{"formula": "IrPdCuAl", "sg": "F-43m", "case": "[110] axis strained by +1%, remaining dimensions unchanged", "xc": "MACE-MPA-0 (machine-learned potential)", "remark": "without LO-TO splitting", "highest zone-center phonon [cm-1]": 256}
{"formula": "SrCu2Al", "sg": "P63/mmc", "xc": "PET-OMat-S (machine-learned potential)", "remark": "without LO-TO splitting", "highest zone-center phonon [cm-1]": 308}